Calculated properties

[DFT (PBE)] GeSi13 (Cm), neutral Ge-on-Si antisite (site 3 of 13), 42-atom cell, Si-rich (remark: doubtful: it includes the strain energy of another functional's geometry): formation energy E_f = -0.05 eV
[DFT (PBEsol)] rutile vanadium dioxide (P4_2/mnm, tetragonal), point defect Va_O⁰, 24-atom cell, V-rich: formation energy E_f = 0.22 eV
[r2SCAN meta-GGA] chalcopyrite-type zinc germanium phosphide, point defect Va_Zn⁰, 32-atom cell, from the pure elements: formation energy E_f = 3.38 eV
[DFT-LDA] GeSi8C3 (P3m1), neutral Si vacancy (site 6 of 8), 36-atom cell, from the pure elements (remark: doubtful: it includes the strain energy of another functional's geometry): formation energy E_f = -1.05 eV